Ag on In's site in bixbyite In2O3 (space group Ia-3) (charge +1, spin 1/2, on the In site with 6 O at a mean 2.18 Å, about Ci symmetry, nucleus: In with 6 O at 2.12 to 2.26 Å, 3.34 Å from the atom with the most spin, mean of 2 alike) was studied in DD-PBE0 on HSE06 geometries (remark: the isotropic part lacks core polarization), where its A_iso(¹¹⁵In) equals -13.8 MHz and its anisotropic ¹¹⁵In hyperfine interaction constant b (A∥ = a + 2b) equals 0.07 MHz.